rev-vdW-DF2 gives ZrAl2Si (space group Cmcm) a computed band-gap energy of 0.00 eV.